Relaxed structures from a DFT study of an O vacancy holding one H in amorphous Ga-Zn oxide (Ga:Zn = 1:2)

They can include metastable forms and reference structures, such as a clean host or a free molecule. Learned potentials proposed many of the starting structures, and made any amorphous part.

A periodic cell (Ga24HO83Zn48, net moment 1 μB), relaxed in r2SCAN:
156
Lattice="12.5613 0 0 0 12.5613 0 0 0 12.5613" pbc="T T T"
Zn 0.41 4.037 0.049
Zn 10.79 8.991 0.061
Ga 6.949 11.068 0.346
O 5.278 11.816 0.269
O 2.221 12.078 0.404
Zn 6.296 3.492 0.581
O 6.613 9.285 0.696
O 2.98 9.423 0.68
O 11.373 10.847 0.754
Ga 8.901 6.391 0.935
O 0.634 7.73 0.988
O 10.411 7.385 1.145
O 9.191 4.535 1.2
Zn 3.232 2.668 1.316
Zn 4.767 8.99 1.3
O 8.298 11.86 1.348
O 6.588 1.575 1.401
Zn 0.71 11.596 1.597
Zn 3.831 11.753 1.572
Zn 10.869 3.691 1.737
Ga 8.417 1.308 1.761
O 12.382 5.014 1.781
Ga 10.014 11.416 1.913
Ga 11.956 6.818 1.999
O 4.585 7.26 2.025
Zn 1.785 8.855 2.107
O 6.417 4.385 2.242
O 10.212 0.684 2.269
Zn 6.067 6.256 2.277
O 0.58 0.803 2.495
O 3.712 0.957 2.526
O 7.99 6.571 2.554
Ga 8.185 4.419 2.809
O 4.36 10.318 2.768
O 2.278 3.12 2.979
Zn 5.597 1.268 3.12
O 1.18 10.591 3.174
H 6.448 12.228 3.218
O 8.316 2.55 3.268
Ga 11.572 1.204 3.394
Ga 2.117 1.271 3.447
Zn 0.575 4.165 3.377
O 10.298 10.469 3.442
O 11.488 3.042 3.542
O 12.074 7.348 3.727
Zn 3.903 7.293 3.792
O 2.175 8.136 3.887
Ga 5.66 11.016 3.899
Zn 12.1 10.922 4.241
Zn 3.196 4.204 4.298
O 9.237 4.933 4.26
O 4.551 5.496 4.307
O 6.938 9.757 4.332
Zn 2.884 10.275 4.341
Zn 8.686 6.774 4.431
O 1.474 5.164 4.702
Zn 8.816 10.254 4.664
O 11.47 0.218 4.946
O 5.977 1.801 4.933
Ga 1.017 6.946 4.87
Ga 7.606 2.615 5.017
Zn 10.359 3.618 5.108
O 4.358 11.498 5.054
O 1.729 1.004 5.19
Zn 11.245 8.373 5.208
O 6.906 6.806 5.265
O 4.563 8.427 5.316
O 9.32 8.408 5.456
Ga 6.355 8.527 5.543
Ga 5.723 5.474 5.682
O 9.137 2.266 5.921
O 12.199 9.919 5.87
Zn 9.701 0.404 6.034
O 8.441 11.579 5.992
O 3.434 3.419 6.123
O 6.861 4.06 6.071
O 12.082 6.925 6.271
O 2.158 7.118 6.449
O 2.626 10.15 6.476
Zn 12.543 0.657 6.571
Ga 2.578 1.847 6.579
Zn 5.241 2.496 6.615
Ga 3.394 8.442 6.719
O 11.208 4.053 6.822
Zn 2.808 5.238 6.838
Zn 4.26 11.555 6.918
Ga 10.916 5.825 7.206
O 9.113 6.265 7.192
Ga 8.756 8.097 7.244
Ga 0.897 10.237 7.154
O 3.963 0.918 7.347
O 4.749 5.663 7.278
O 7.019 8.758 7.276
Zn 7.342 11.283 7.496
O 10.807 0.939 7.614
Zn 7.929 4.776 7.577
O 1.109 1.972 7.677
O 0.534 11.851 7.948
Zn 0.686 7.041 7.967
Zn 10.128 2.712 8.103
Zn 0.281 3.674 8.089
O 1.49 5.162 8.258
O 4.174 8.314 8.337
O 5.625 11.483 8.321
O 5.55 2.978 8.507
O 0.998 8.93 8.482
Zn 5.955 7.69 8.711
O 8.555 3.51 8.81
O 9.434 8.727 8.816
Zn 10.693 12.076 8.77
Ga 5.113 4.736 8.851
O 11.533 6.348 8.863
O 8.7 11.593 8.896
Zn 1.366 0.614 9.168
Zn 4.713 0.897 9.181
O 6.7 5.766 9.258
O 11.556 3.258 9.482
Zn 2.887 8.855 9.649
Zn 7.138 2.674 9.742
Zn 12.401 9.498 9.885
Zn 10.237 7.411 10.018
Zn 5.596 10.48 10.039
O 3.818 4.683 10.125
Zn 2.131 5.6 10.061
Ga 9.019 10.129 10.065
O 10.868 10.787 10.147
O 2.979 1.238 10.188
Zn 11.326 4.956 10.342
O 6.384 8.685 10.276
Zn 8.05 0.208 10.397
O 6.253 1.08 10.418
O 3.68 10.454 10.418
O 2.15 7.44 10.677
O 0.152 0.642 10.814
Ga 7.818 5.409 10.764
O 9.606 5.758 10.846
Zn 11.276 1.923 10.864
O 9.387 1.415 10.989
Zn 3.418 3.03 10.966
O 11.723 8.131 11.124
O 7.441 11.042 11.103
O 0.473 5.464 11.315
O 0.885 10.334 11.272
O 7.389 3.755 11.498
O 9.092 8.943 11.542
Zn 11.996 11.59 11.579
Ga 0.7 7.302 11.76
Ga 7.306 8.401 11.801
Zn 1.773 1.035 11.856
Ga 2.581 10.533 11.865
Zn 9.134 2.928 12.211
Zn 5.564 1.042 12.253
O 7.492 6.597 12.256
O 1.918 2.883 12.418
O 4.6 2.733 12.53
O 11.2 3.123 12.456

A periodic cell (Ga24HO83Zn48, net moment 1 μB), relaxed in HSE06:
156
Lattice="12.5613 0 0 0 12.5613 0 0 0 12.5613" pbc="T T T"
Zn 0.414 4.045 0.046
Zn 10.788 8.993 0.057
O 5.288 11.817 0.279
Ga 6.951 11.063 0.357
O 2.217 12.079 0.397
Zn 6.304 3.484 0.591
O 6.612 9.283 0.694
O 2.981 9.444 0.69
O 11.359 10.862 0.75
Ga 8.907 6.408 0.957
O 0.638 7.722 0.985
O 9.197 4.562 1.217
O 10.419 7.392 1.151
Zn 3.232 2.664 1.323
Zn 4.763 8.986 1.304
O 6.584 1.574 1.417
O 8.295 11.861 1.356
Zn 0.715 11.602 1.598
Zn 3.832 11.746 1.567
Zn 10.866 3.705 1.722
Ga 8.408 1.31 1.774
O 12.381 5.021 1.774
Ga 10.011 11.427 1.914
Ga 11.961 6.823 2
O 4.584 7.254 2.022
Zn 1.784 8.85 2.106
O 6.43 4.41 2.231
Zn 6.086 6.279 2.249
O 10.203 0.689 2.275
O 0.576 0.802 2.503
O 3.702 0.949 2.532
O 7.992 6.608 2.556
Ga 8.185 4.42 2.807
O 4.363 10.315 2.773
O 2.279 3.115 2.985
Zn 5.587 1.248 3.135
O 1.177 10.589 3.168
H 6.456 12.207 3.222
O 8.299 2.557 3.269
Ga 11.567 1.211 3.388
Ga 2.112 1.271 3.447
Zn 0.575 4.159 3.358
O 10.292 10.484 3.44
O 11.485 3.044 3.53
O 12.079 7.35 3.724
Zn 3.905 7.278 3.791
O 2.178 8.125 3.883
Ga 5.657 10.999 3.907
Zn 12.097 10.924 4.242
Zn 3.173 4.205 4.316
O 9.215 4.934 4.262
O 4.537 5.487 4.327
Zn 2.887 10.264 4.341
Zn 8.671 6.777 4.432
O 6.933 9.751 4.354
O 1.458 5.163 4.685
Zn 8.814 10.252 4.672
O 11.479 0.228 4.936
O 5.983 1.796 4.942
Ga 1.019 6.939 4.861
Ga 7.602 2.616 5.017
Zn 10.353 3.624 5.096
O 4.362 11.483 5.059
O 1.741 1.012 5.188
Zn 11.25 8.373 5.215
O 6.895 6.797 5.268
O 4.564 8.416 5.319
O 9.323 8.405 5.466
Ga 6.35 8.513 5.549
Ga 5.718 5.466 5.685
O 9.139 2.267 5.899
O 12.205 9.921 5.87
Zn 9.712 0.413 6.012
O 8.45 11.586 5.994
O 3.428 3.422 6.135
O 6.851 4.053 6.072
O 12.081 6.919 6.262
O 2.159 7.111 6.438
O 2.628 10.134 6.471
Zn 12.548 0.65 6.575
Ga 2.576 1.85 6.578
Zn 5.237 2.502 6.617
Ga 3.391 8.432 6.713
O 11.208 4.061 6.811
Zn 2.824 5.248 6.862
Zn 4.255 11.568 6.919
Ga 0.905 10.236 7.149
Ga 10.915 5.827 7.2
O 9.115 6.261 7.193
Ga 8.753 8.087 7.244
O 3.961 0.928 7.346
O 4.763 5.647 7.291
O 7.015 8.724 7.277
Zn 7.343 11.304 7.493
O 10.808 0.927 7.607
Zn 7.935 4.768 7.574
O 1.111 1.982 7.67
Zn 0.682 7.045 7.95
O 0.578 11.855 7.928
Zn 10.143 2.709 8.096
Zn 0.285 3.686 8.074
O 1.495 5.174 8.267
O 4.16 8.29 8.33
O 5.626 11.477 8.314
O 5.547 2.975 8.52
O 0.995 8.933 8.475
Zn 5.948 7.69 8.72
O 8.551 3.48 8.779
O 11.534 6.352 8.849
O 9.424 8.721 8.813
Zn 10.642 12.079 8.771
Ga 5.119 4.731 8.868
O 8.684 11.577 8.908
Zn 1.364 0.628 9.162
Zn 4.713 0.935 9.183
O 6.696 5.754 9.283
O 11.564 3.267 9.47
Zn 2.89 8.851 9.646
Zn 7.144 2.681 9.748
Zn 12.408 9.495 9.889
Zn 10.241 7.409 10.009
Zn 5.589 10.481 10.037
O 3.819 4.683 10.131
Zn 2.141 5.613 10.068
Ga 9.022 10.117 10.065
O 10.864 10.78 10.133
O 2.98 1.256 10.187
Zn 11.331 4.964 10.329
O 6.374 8.684 10.285
Zn 8.044 0.195 10.416
O 6.262 1.083 10.425
O 3.672 10.445 10.428
O 2.147 7.448 10.689
O 0.154 0.642 10.81
Ga 7.819 5.415 10.783
O 9.6 5.754 10.81
Zn 11.292 1.937 10.854
O 9.408 1.398 10.95
Zn 3.421 3.04 10.993
O 11.724 8.127 11.123
O 7.447 11.031 11.119
O 0.475 5.468 11.313
O 0.879 10.333 11.279
O 7.405 3.758 11.504
O 9.089 8.943 11.54
Zn 11.986 11.586 11.563
Zn 1.775 1.037 11.845
Ga 0.696 7.299 11.761
Ga 7.306 8.409 11.8
Ga 2.571 10.532 11.867
Zn 9.143 2.901 12.187
Zn 5.572 1.04 12.261
O 7.513 6.61 12.263
O 1.919 2.881 12.43
O 11.2 3.131 12.446
O 4.606 2.732 12.544
